Calculated properties

Na₂NiO₂ (Cmc2₁)
functional: DFT-r2SCAN
density: 3.90 g/cm³
energy above competing phases: -54 meV/atom
cohesive energy: 3.88 eV/atom